Q: What does r2SCAN meta-GGA give for HfZr2Sn4Sb2 (space group C2)?
A: The hafnium electric field gradient (Vzz) is -2.34 ×10²¹ V/m², the hafnium electric field gradient (EFG) asymmetry parameter is 0.12, the Hf quadrupolar coupling constant CQ (absolute value) is 190 MHz, the highest-frequency Hf NQR line is 40.7 MHz, the zirconium electric field gradient (Vzz) is -2.10 ×10²¹ V/m² and the zirconium electric field gradient (EFG) asymmetry parameter is 0.24.

Q: What does r2SCAN meta-GGA give for Ba2AuSi (space group Cmcm)?
A: The CIE L* is 66, the a* value is -4, the CIELAB b* (+ yellow, − blue) is 7 and the C* value in CIELAB color space is 8.

Q: What does r2SCAN meta-GGA give for Rb2PrNpO6 (space group Fm-3m, cubic)?
A: The Np–O nearest-neighbor distance is 2.02 Å, the Pr–O nearest-neighbor distance is 2.39 Å and the Rb–O nearest-neighbor distance is 3.12 Å.

Q: What does r²SCAN+rVV10 give for ordered Mg0.5Zn0.5Br2 (space group C2/m, monoclinic)?
A: The electron effective mass along [010] is 0.30 m_0, the effective electron mass at 16° to the c direction is 0.36 m_0 and the electron eff. mass (16° off the (100) normal) is 0.62 m_0.